First-principles data

monoclinic ordered Mg1.875Zn0.125WO5 (Cm)
functional: r2SCANh
net magnetic moment: 0.00 μB/atom